First-principles data

crystal, symmetry, theory, magnetic moment [μ_B/atom]
CdMgP4Sn2, "I-4, No. 82", r2SCAN+rVV10, 0.00
Ni11O12, "C2, No. 5", r2SCAN+U, 0.17
BiCs5O4, "C2/m, No. 12", r2SCAN+rVV10, 0.00
Ba32Y15IrO48F16, Cm, r²SCAN, 0.00
BiMgNi2, "Fm-3m, No. 225", r²SCAN, 0.00
As5InO9, "P-3, No. 147", r2SCAN+rVV10, 0.00
TiRh3Al2, Immm, r²SCAN, 0.00
Cu8FMo3O19S, "Pm, No. 6", HSE06, 0.22
BiSc3(BO3)4, R3, r²SCAN, 0.00
AsO3ScSr2Zn, "P4/nmm, No. 129", r²SCAN, 0.00
As2CTa2, "P-3m1, No. 164", r²SCAN, 0.00
Al3Fe3Si2, "Pnna, No. 52", r²SCAN, 0.12